Calculated properties

At the HSE06 level, V_Si plus added H close to the interface between Si4O5N2 and Si(001) (located in Si, interface 1 at a distance of 3.4 Å) (remark: one site in one model; shallow levels aren't counted) shows a thermodynamically stable charge state with the Fermi level at the Si valence band maximum of 1 e and a stable charge state at the Si CBM of -1 e. At the r2SCAN level, C at the Si site with added H near the SiO2/Si(001) interface, interface structure 3 (located in Si, interface 1 at a distance of 3.6 Å) (remark: one site in one model; shallow levels aren't counted) shows a thermodynamically stable charge state with the Fermi level at the Si valence band maximum of 0.00 e and a stable charge state at the Si CBM of -1 e. According to HISS, interstitial H near the interface of ZrO2/SiO2 on Si(001) (2.1 Å into the amorphous SiO2 from interface 2, the first interface of SiO2 with ZrO2, bonded to 1 O at charge +1, bonded to 1 Zr at charge -1) (remark: one site in one model; shallow levels aren't counted) has a thermodynamically stable charge state with the Fermi level at the Si valence band maximum of 1 e and a stable charge state at the Si CBM of -1 e. According to HISS, interstitial hydrogen near the Si2N2O/Si(001) heterointerface (within amorphous Si2N2O, 0.8 Å off interface 1, attached to 1 Si in charge state q = +1, to 1 Si in charge state q = -1) (remark: one site in one model; shallow levels aren't counted; includes a wider rearrangement of the stack) has a thermodynamically stable charge state with the Fermi level at the Si valence band maximum of 1 e and a stable charge state at the Si CBM of -1 e. According to TASK, interstitial hydrogen near the Si3N4/Si(001) heterointerface (depth of 1.5 Å in amorphous Si3N4 from interface 2, 1 N neighbor(s) in charge state +1, 1 Si neighbor(s) in charge state -1) (remark: one site in one model; shallow levels aren't counted; its depth differs with its charge) has a thermodynamically stable charge state with the Fermi level at the Si valence band maximum of 1 e and a stable charge state at the Si CBM of -1 e. At the HISS level, V_Si near the interface of HfO2/SiO2 on Si(001) (3.0 Å beneath the top (001) surface of Si in contact with SiO2, interface 1) (remark: one site in one model; shallow levels aren't counted; a nearby site is lower; a lower state of another sort isn't counted) shows a thermodynamically stable charge state with the Fermi level at the Si valence band maximum of 1 e and a stable charge state at the Si CBM of -1 e.